Computed values

N(CH3)2(a) → CH3NCH2(a) + H(a) on Al-terminated Al3Ta(110) predosed to a coverage of 8.6 O atoms/nm², 1.4 nm² cell; rev-vdW-DF2 (remark: the layer has a lower arrangement that the search missed; the surface itself rearranges; counts from the reactant's rearranged layer; the search may have missed a lower arrangement of the layer); C-H distance in the transition state (breaking bond) 1.93 Å; magnitude of the transition state's imaginary frequency (rigid slab) 379 cm-1; net Bader charge on the adsorbate in the transition state -0.91 e; zero-point correction to the forward barrier -0.17 eV
surface reaction cyclo[CCHCH2CHCHCHCHCH](ads) → cyclo[CCCH2CHCHCHCHCH](ads) + H(ads) on Rh(100); rev-vdW-DF2; C-H distance in the transition state (breaking bond) 1.56 Å; magnitude of the transition state's imaginary frequency (rigid slab) 777 cm-1; net Bader charge on the adsorbate in the transition state -0.44 e; zero-point correction to the forward barrier -0.15 eV
elementary step CF3C(O)2CHC(CF3)O* + * → CF3C(O)2CC(CF3)O* + H* on Ir(100); rev-vdW-DF2; C-H distance in the transition state (breaking bond) 1.48 Å; magnitude of the transition state's imaginary frequency (rigid slab) 755 cm-1; net Bader charge on the adsorbate in the transition state -1.53 e; zero-point correction to the forward barrier -0.15 eV
surface reaction Mo(N(CH3)2)4(ads) → Mo(CH3NCH2)(N(CH3)2)3(ads) + H(ads) on Mo(321) at a preadsorbed Si coverage of 5.4 nm⁻², 1.67 nm² cell; rev-vdW-DF2; C-H distance in the transition state (breaking bond) 1.59 Å; magnitude of the transition state's imaginary frequency (rigid slab) 788 cm-1; net Bader charge on the adsorbate in the transition state 0.23 e; zero-point correction to the forward barrier -0.15 eV
elementary step (CH3)2NNH2* → CH3N(CH2)NH2* + H* on C2H5-covered Ru(0001) with 4.9 preadsorbed C2H5 per nm², 1.02 nm² cell; rev-vdW-DF2 (remark: the layer has a lower arrangement that the search missed; the search may have missed a lower arrangement of the layer); C-H distance in the transition state (breaking bond) 1.46 Å; magnitude of the transition state's imaginary frequency (rigid slab) 945 cm-1; net Bader charge on the adsorbate in the transition state -0.05 e; zero-point correction to the forward barrier -0.14 eV
elementary step CH3N(CH)CH2CN(CH)CH3* + * → CH3N(C)CH2CN(CH)CH3* + H* on Co(0001); rev-vdW-DF2 (remark: the program warned about an electronic state); C-H distance in the transition state (breaking bond) 1.50 Å; magnitude of the transition state's imaginary frequency (rigid slab) 646 cm-1; net Bader charge on the adsorbate in the transition state -1.04 e; zero-point correction to the forward barrier -0.12 eV
elementary step CH2NH2* + * → CHNH2* + H* on Mo5Si3(110) with Si termination; rev-vdW-DF2; C-H distance in the transition state (breaking bond) 1.77 Å; magnitude of the transition state's imaginary frequency (rigid slab) 755 cm-1; net Bader charge on the adsorbate in the transition state -0.79 e; zero-point correction to the forward barrier -0.16 eV
the reaction Ni(Me-amd)2* → Ni(CH3NC(CH3)NCH2)(Me-amd)* + H* on Al/Ni-terminated NiAl(110) precovered with 1.8 CH3CH(CH2)CH3 per nm², 1.64 nm² cell, Me-amd: N,N'-dimethylacetamidinate; rev-vdW-DF2; C-H distance in the transition state (breaking bond) 1.70 Å; magnitude of the transition state's imaginary frequency (rigid slab) 594 cm-1; net Bader charge on the adsorbate in the transition state -2.17 e; zero-point correction to the forward barrier -0.21 eV
the reaction cyclo[CCH2CHCHCH]* → cyclo[CCHCHCHCH]* + H* on Hf/N-terminated HfN(100); rev-vdW-DF2; C-H distance in the transition state (breaking bond) 1.44 Å; magnitude of the transition state's imaginary frequency (rigid slab) 772 cm-1; net Bader charge on the adsorbate in the transition state -1.37 e; zero-point correction to the forward barrier -0.09 eV
the reaction CH3NH2* → CH2NH2* + H* on Si/Ti-terminated Ti5Si3(0001); rev-vdW-DF2 (remark: the program warned about an electronic state); C-H distance in the transition state (breaking bond) 1.51 Å; magnitude of the transition state's imaginary frequency (rigid slab) 976 cm-1; net Bader charge on the adsorbate in the transition state -0.36 e; zero-point correction to the forward barrier -0.18 eV
CH3CC* → CH2CC* + H*, Al/Cu-terminated θ-CuAl2(101); rev-vdW-DF2; C-H distance in the transition state (breaking bond) 1.61 Å; magnitude of the transition state's imaginary frequency (rigid slab) 1125 cm-1; net Bader charge on the adsorbate in the transition state -2.68 e; zero-point correction to the forward barrier -0.15 eV
reaction Co(iPr-amd)2* → Co(CH3CH(CH2)NC(CH3)NCH(CH3)CH3)(iPr-amd)* + H* on Co/Si-terminated CoSi(100) precovered with 20.5 Co per nm², 1.56 nm² cell, iPr-amd: N,N'-diisopropylacetamidinate; rev-vdW-DF2; C-H distance in the transition state (breaking bond) 1.58 Å; magnitude of the transition state's imaginary frequency (rigid slab) 826 cm-1; net Bader charge on the adsorbate in the transition state -0.78 e; zero-point correction to the forward barrier -0.16 eV
CH3C(CH)CH3(ads) → CH3C(C)CH3(ads) + H(ads) on RuAl(110) with mixed Al/Ru termination; rev-vdW-DF2; C-H distance in the transition state (breaking bond) 1.34 Å; magnitude of the transition state's imaginary frequency (rigid slab) 179 cm-1; net Bader charge on the adsorbate in the transition state -0.70 e; zero-point correction to the forward barrier -0.14 eV
the reaction NiCp(NO)* → Ni(cyclo[CCHCHCHCH])(NO)* + H* on Ni/Si-terminated NiSi(111) precovered with 1.9 (Cp) per nm², 1.54 nm² cell; rev-vdW-DF2; C-H distance in the transition state (breaking bond) 1.53 Å; magnitude of the transition state's imaginary frequency (rigid slab) 1309 cm-1; net Bader charge on the adsorbate in the transition state -2.71 e; zero-point correction to the forward barrier -0.20 eV
CH3C(CH3)N* → CH3C(CH2)N* + H* step on the (001) face of Al/Cu-terminated η2-CuAl, indexed with b < c < a; rev-vdW-DF2; C-H distance in the transition state (breaking bond) 1.82 Å; magnitude of the transition state's imaginary frequency (rigid slab) 454 cm-1; net Bader charge on the adsorbate in the transition state -1.69 e; zero-point correction to the forward barrier -0.18 eV
reaction Ni(CH2CHCH2)(Cp)* → Ni(CH2CHCH)(Cp)* + H* on Ni-terminated δ-Ni2Si(100) (axes b < a < c) precovered with 5.7 CH3 per nm², 1.05 nm² cell; rev-vdW-DF2 (remark: the layer rearranges into a higher form than its reference, and a lower one may exist); C-H distance in the transition state (breaking bond) 1.83 Å; magnitude of the transition state's imaginary frequency (rigid slab) 715 cm-1; net Bader charge on the adsorbate in the transition state -0.35 e; zero-point correction to the forward barrier -0.19 eV
transfer of one H atom from adsorbed cyclo[CH2CH2CHCHCH] to the Al-terminated (10-11) face of Ni2Al3 to leave adsorbed CpH; rev-vdW-DF2; C-H distance in the transition state (breaking bond) 1.77 Å; magnitude of the transition state's imaginary frequency (rigid slab) 564 cm-1; net Bader charge on the adsorbate in the transition state -2.04 e; zero-point correction to the forward barrier -0.15 eV
reaction Co(acac)2* → Co(CH3C(O)CHC(CH2)O)(acac)* + H* on Si-terminated CoSi2(111) precovered with 8.1 H per nm², 1.49 nm² cell, acac: acetylacetonate; rev-vdW-DF2 (remark: the layer has a lower arrangement that the search missed); C-H distance in the transition state (breaking bond) 1.45 Å; magnitude of the transition state's imaginary frequency (rigid slab) 946 cm-1; net Bader charge on the adsorbate in the transition state -1.11 e; zero-point correction to the forward barrier -0.16 eV
surface reaction cyclo[CH2CH2CHCHCH2CHCHCH](ads) → cyclo[CCHCH2CH2CHCHCH2CH](ads) + H(ads) on Pt(111); rev-vdW-DF2; C-H distance in the transition state (breaking bond) 1.58 Å; magnitude of the transition state's imaginary frequency (rigid slab) 809 cm-1; net Bader charge on the adsorbate in the transition state 0.20 e; zero-point correction to the forward barrier -0.15 eV
the reaction Ti(CH3)Cl3* → Ti(CH2)Cl3* + H* on Al-terminated Al3Ti(110) precovered with 3.6 CH3CH(CH2)CH3 per nm², 1.4 nm² cell; rev-vdW-DF2 (remark: a lower path may have been missed); C-H distance in the transition state (breaking bond) 1.67 Å; magnitude of the transition state's imaginary frequency (rigid slab) 1207 cm-1; net Bader charge on the adsorbate in the transition state -1.16 e; zero-point correction to the forward barrier -0.20 eV
the reaction Ti(N(CH3)2)3(Cp)* → Ti(cyclo[CCHCHCHCH])(N(CH3)2)3* + H* on Si-terminated C54-TiSi2(111) precovered with 4.4 I per nm², 1.82 nm² cell; rev-vdW-DF2 (remark: the layer rearranges into a higher form than its reference, and a lower one may exist); C-H distance in the transition state (breaking bond) 1.52 Å; magnitude of the transition state's imaginary frequency (rigid slab) 1036 cm-1; net Bader charge on the adsorbate in the transition state -0.61 e; zero-point correction to the forward barrier -0.11 eV